Computed values

Formula; Case; Method; Remark; Result
dried a-SiO2 with strained, exposed Si atoms and 1.4 free OH groups per nm²; "Si atom (in SiH3; bonded to 3 H, and to O of the surface) of reacted trisilylamine (split into H6NSi2 (on Si) and SiH3 (on O)), surface coverage 0.69 nm⁻²"; HSE06 ΔSCF on r2SCAN+rVV10 geometries; "not checked against measurements; one small patch, and a learned potential made the glass; the surface is metastable, as it has a lower form; other products may be lower"; shift in Si 2p3/2 binding energy from that of Si bonded to 3 H and N in SiH3(NSi2H6) vapor 0.13 eV
amorphous InGaZnO4 with 6.9 OH groups/nm²; Si atom (bonded to H and 3 Cl, and to O of the surface) of intact adsorbed SiHCl3, surface coverage 0.86 nm⁻²; PBEsol ΔSCF on r2SCAN+rVV10 geometries; "not checked against measurements; one small patch, and a learned potential made the glass; the surface is metastable, as it has a lower form; at best metastable, as a reacted form is lower; a bond of the surface opens"; Si 2p3/2 core-level shift relative to Si bonded to H and 3 Cl in gas-phase SiHCl3 -2.35 eV
Si0.5Ge0.5(100)-(2×1):H with one H per dimer atom; "Si atom (in SiH2; bonded to 2 H, and to Si and Ge of the surface) of reacted SiH2 (inserted into a surface Ge-Si bond), surface coverage 0.82 nm⁻²"; r2SCAN ΔSCF on r2SCAN+rVV10 geometries; "not checked against measurements; one random arrangement of the alloy; other products may be lower"; "Si 2p3/2 chemical shift referenced to the silicon atom bonded to 2 H in the free SiH2 molecule -3.83 eV; Si 2p3/2 CLS in the initial-state approximation, relative to Si bonded to 2 H in an isolated SiH2 molecule -0.43 eV; final-state contribution to the Si 2p3/2 core-level shift relative to Si bonded to 2 H in gas-phase SiH2 -3.40 eV"
bare RuAl(110); Si atom (bonded to N and 3 C) of intact adsorbed SiMe3(NMe2), coverage 1.00 per nm²; r2SCAN ΔSCF on r2SCAN+rVV10 geometries; "not checked against measurements; the hole is probably overscreened in this small cell"; "core-level Si 2p3/2 binding-energy shift (relative to Si bonded to N and 3 C in gaseous SiMe3(NMe2), after adding the adsorbate-free surface's work function) 0.03 eV; final-state (screening) part of the Si 2p3/2 shift (relative to Si bonded to N and 3 C in gaseous SiMe3(NMe2), after adding the adsorbate-free surface's work function) -1.73 eV"
clean m-ZrO2(-111); "Si atom (in C3H9Si; bonded to 3 C, and to O of the surface) of the adsorbed product of the step SiMe3(NMe2) → SiMe3* + NMe2*, surface coverage 0.75 nm⁻²"; HSE06 ΔSCF on r2SCAN+rVV10 geometries; "not checked against measurements; the product may have lower forms"; binding-energy shift ΔEB of the Si 2p3/2 level from that of Si bound to N and 3 C in gaseous (CH3)3SiN(CH3)2 0.07 eV
bare (001) surface of C54-TiSi2; Si atom (bonded to 2 N and 2 C) of intact adsorbed SiMe2(NMe2)2, surface coverage 0.64 nm⁻²; PBEsol ΔSCF on r2SCAN+rVV10 geometries; "not checked against measurements; the thin slab distorts; the surface is metastable, as it has a lower form; the hole is probably overscreened in this small cell"; core-level Si 2p3/2 binding-energy shift (relative to Si bonded to 2 N and 2 C in gaseous SiMe2(NMe2)2, after adding the adsorbate-free surface's work function) -0.03 eV
β-Si3N4(0001) with 6.0 NH2 and 6.0 NH per nm²; "Si atom (in C4H12NSi; bonded to 2 H and N, and to N of the surface) of the adsorbed product of the step N-H* + SiH2(NHtBu)2 → N-SiH2(NHtBu)* + tBuNH2, coverage 0.67 per nm²"; HSE06 ΔSCF on r2SCAN+rVV10 geometries; "not checked against measurements; the product may have lower forms"; core-level Si 2p3/2 binding-energy shift (relative to Si bonded to 2 H and 2 N in gaseous SiH2(NHtBu)2) -1.16 eV
bare cubic TaN(100), distorted; Si atom (bonded to 4 H, and to N of the surface) of intact adsorbed SiH4, coverage 0.65 per nm²; PBEsol ΔSCF on r2SCAN+rVV10 geometries; "not checked against measurements; the thin slab distorts; the surface is metastable, as it has a lower form; the slab is probably too thin, so it may be 0.4 eV off; at best metastable, as a reacted form is lower"; ΔBE(Si 2p3/2) vs. Si bonded to 4 H in gas-phase SiH4, after adding the work function Φ of the adsorbate-free surface -2.23 eV
pristine AlN(10-10); Si atom (bonded to 3 C and Cl) of intact adsorbed SiMe3Cl, surface coverage 1.08 nm⁻²; r2SCAN ΔSCF on r2SCAN+rVV10 geometries; "not checked against measurements; at best metastable, as a reacted form is lower"; "ΔBE(Si 2p3/2) vs. Si bonded to 3 C and 1 Cl in Me3SiCl(g) -0.04 eV; initial-state part of the Si 2p3/2 shift (relative to Si bonded to 3 C and Cl in gaseous SiMe3Cl) 1.12 eV; final-state (screening) part of the Si 2p3/2 shift (relative to Si bonded to 3 C and Cl in gaseous SiMe3Cl) -1.16 eV"
Si(100)-(2×1), with one H on each dimer atom; "Si atom (in SiH3; bonded to 3 H, and to Si of the surface) of the adsorbed product of the step Si-H* + SiH3(NiPr2) → Si-SiH3* + HNiPr2, coverage 0.85 per nm²"; r2SCAN ΔSCF on r2SCAN+rVV10 geometries; "not checked against measurements; the product may have lower forms"; "shift in Si 2p3/2 binding energy from that of Si bonded to 3 H and N in SiH3(NiPr2) vapor -1.61 eV; initial-state part of the Si 2p3/2 shift (relative to Si bonded to 3 H and N in gaseous SiH3(NiPr2)) 0.38 eV; final-state (screening) part of the Si 2p3/2 shift (relative to Si bonded to 3 H and N in gaseous SiH3(NiPr2)) -1.99 eV"
bare alpha-Al2O3 (0001); Si atom (bonded to N and 3 C) of intact adsorbed SiMe3(NMe2), surface coverage 0.73 nm⁻²; r2SCAN ΔSCF on r2SCAN+rVV10 geometries; not checked against measurements; "binding-energy shift ΔEB of the Si 2p3/2 level from that of Si bound to N and 3 C in gaseous (CH3)3SiN(CH3)2 0.35 eV; initial-state part of the Si 2p3/2 shift (relative to Si bonded to N and 3 C in gaseous SiMe3(NMe2)) 1.14 eV; final-state (screening) part of the Si 2p3/2 shift (relative to Si bonded to N and 3 C in gaseous SiMe3(NMe2)) -0.79 eV"
amorphous HfO2 with 6.7 OH groups/nm²; "Si atom (in Cl5Si2; bonded to 2 Cl and Si, and to O of the surface) of reacted Si2Cl6 (split into Cl5Si2 (on O) and Cl (with no bond to the surface)), surface coverage 0.84 nm⁻²"; PBEsol ΔSCF on r2SCAN+rVV10 geometries; "not checked against measurements; one small patch, and a learned potential made the glass; other products may be lower"; Si 2p3/2 core-level shift (CLS) from the line of Si with bonds to 3 Cl and to Si in gas-phase Si2Cl6 -2.32 eV
bare Ru(0001) surface; "Si atom (in C4H10NSi; bonded to H and N, and to 3 Ru of the surface) of reacted SiH3(NEt2) (split into C4H10NSi (on Ru) and 3 × H (on Ru)), surface coverage 0.99 nm⁻²"; RPBE ΔSCF on r2SCAN+rVV10 geometries; "not checked against measurements; other products may be lower"; core-level Si 2p3/2 binding-energy shift (relative to Si bonded to 3 H and N in gaseous SiH3(NEt2), after adding the adsorbate-free surface's work function) -2.26 eV
bare Mo(110) surface; "Si atom (in C2H6Si; bonded to 2 C, and to 3 Mo of the surface) of the adsorbed product of the step SiMe3* → SiMe2* + Me* (earlier: SiMe3(NMe2) dissociates at its bond to NMe2), surface coverage 0.89 nm⁻²"; PBEsol ΔSCF on r2SCAN+rVV10 geometries; "not checked against measurements; the product may have lower forms"; core-level Si 2p3/2 binding-energy shift (relative to Si bonded to N and 3 C in gaseous SiMe3(NMe2), after adding the adsorbate-free surface's work function) -1.72 eV
pristine NiAl(110); "Si atom (in Br3Si; bonded to 3 Br, and to Ni of the surface) of reacted SiBr4 (split into Br3Si (on Al and Ni) and Br (on Al and Ni)), surface coverage 1.08 nm⁻²"; PBEsol ΔSCF on r2SCAN+rVV10 geometries; "not checked against measurements; other products may be lower"; ΔBE(Si 2p3/2) vs. Si bonded to 4 Br in gas-phase SiBr4, after adding the work function Φ of the adsorbate-free surface -3.34 eV
bare Ir(111) surface; "Si atom (in SiH; bonded to H, and to 3 Ir of the surface) of reacted SiH4 (split into SiH (on Ir) and 3 × H (on Ir)), surface coverage 0.98 nm⁻²"; PBEsol ΔSCF on r2SCAN+rVV10 geometries; "not checked against measurements; other products may be lower"; ΔBE(Si 2p3/2) vs. Si bonded to 4 H in gas-phase SiH4, after adding the work function Φ of the adsorbate-free surface -1.52 eV